r²SCAN run on amorphous oxide of In and Zn in the atomic ratio 1:5, In atom (bonded to 6 O; 2.63 Å from the defect) at interstitial H (charge -1; as a hydroxyl; nearest metals Zn at 2.4 Å, Zn at 2.4 Å, In at 2.6 Å, Zn at 2.7 Å and In at 2.9 Å) (remark: such values missed their lab check, which had only other elements; a learned potential made the glass; it may ionize in a larger cell; metals trap two of the electrons, and in HSE06 such forms are almost never as stable as charge +1) finished: quadrupole coupling constant C_Q of ¹¹⁵In = 197 MHz, electric-field-gradient (EFG) asymmetry η = 0.49
HSE06 on r²SCAN geometries run on amorphous In-Ga-Zn oxide (In:Ga:Zn = 2:3:1), In atom (with a share of the trapped electrons; neighbours O at 2.11, 2.12 and 2.12 Å; nearest metal In at 2.70 Å; 3.25 Å from the defect) at interstitial H (charge -1; as a hydroxyl; nearest metals Ga at 2.4 Å, Ga at 2.5 Å, In at 2.6 Å, Ga at 2.8 Å and In at 3.2 Å) (remark: such values missed their lab check, which had only other elements; a learned potential made the glass; the structure isn't a minimum in HSE06; metals trap two of the electrons, and in HSE06 such forms are almost never as stable as charge +1) finished: quadrupole coupling constant C_Q of ¹¹⁵In = -223 MHz, electric-field-gradient (EFG) asymmetry η = 0.82
r²SCAN run on amorphous In-Ga oxide (In:Ga = 2:1), In atom (bonded to 5 O; 2.83 Å from the defect) at an O vacancy (charge +2; the missing O was bonded to 2 In and 1 Ga; nearest metals Ga at 1.9 Å, In at 2.5 Å, In at 2.8 Å, In at 3.2 Å and In at 3.6 Å) (remark: such values missed their lab check, which had only other elements; a learned potential made the glass; includes a lasting rearrangement of the glass) finished: quadrupole coupling constant C_Q of ¹¹⁵In = 197 MHz, electric-field-gradient (EFG) asymmetry η = 0.56
LAK on r²SCAN geometries run on amorphous oxide of In and Zn in the atomic ratio 2:1, In atom (bonded to 6 O; to 5 O without the defect; 3.36 Å from the defect) at interstitial H (charge +1; as a hydroxyl; nearest metals Zn at 2.4 Å, In at 2.6 Å, In at 2.8 Å, In at 2.8 Å and In at 3.4 Å) (remark: such values missed their lab check, which had only other elements; a learned potential made the glass; includes a lasting rearrangement of the glass; the sign means little, as η is near 1) finished: quadrupole coupling constant C_Q of ¹¹⁵In = 213 MHz
r²SCAN run on amorphous oxide of In and Ga in the atomic ratio 3:1, In atom (bonded to 7 O; 3.30 Å from the defect) at interstitial H (charge -1; as H on metal; nearest metals In at 1.7 Å, In at 2.0 Å, In at 3.0 Å, In at 3.3 Å and In at 3.4 Å) (remark: such values missed their lab check, which had only other elements; a learned potential made the glass; usually not the lowest form at this charge) finished: quadrupole coupling constant C_Q of ¹¹⁵In = -174 MHz, electric-field-gradient (EFG) asymmetry η = 0.58
r²SCAN run on amorphous form of InGaZnO4, In atom (bonded to 5 O; 3.54 Å from the defect) at an O vacancy with one H 4.0 Å away (charge -1; as H on metal; the missing O was bonded to 1 In, 1 Ga and 1 Zn; the metals nearest to the vacant site are Ga at 1.4 Å, In at 1.7 Å, Zn at 2.2 Å, Zn at 3.3 Å and In at 3.5 Å) (remark: such values missed their lab check, which had only other elements; a learned potential made the glass; metals trap two of the electrons, and in HSE06 such forms are almost never as stable as charge +1) finished: quadrupole coupling constant C_Q of ¹¹⁵In = -186 MHz, electric-field-gradient (EFG) asymmetry η = 0.59
HSE06 on r²SCAN geometries run on amorphous oxide of In and Zn in the atomic ratio 1:1, In atom (bonded to 6 O; 3.92 Å from the defect) at interstitial H (charge -1; as H on metal; nearest metals In at 1.9 Å, In at 2.0 Å, In at 2.6 Å, In at 3.2 Å and In at 3.5 Å) (remark: such values missed their lab check, which had only other elements; a learned potential made the glass; usually not the lowest form at this charge; the sign means little, as η is near 1) finished: quadrupole coupling constant C_Q of ¹¹⁵In = -85 MHz
HSE06 on r²SCAN geometries run on a-In–Ga–Zn–O with cation ratio In:Ga:Zn = 4:1:1, In atom (bonded to 4 O and 2 H; to 5 O without the defect; 1.93 Å from the defect) at an O vacancy holding two H (charge 0; as two H on metals; the missing O was bonded to 3 In; nearest metals In at 2.1 Å, In at 2.2 Å, In at 2.2 Å, In at 3.0 Å and In at 3.4 Å) (remark: such values missed their lab check, which had only other elements; a learned potential made the glass) finished: quadrupole coupling constant C_Q of ¹¹⁵In = 312 MHz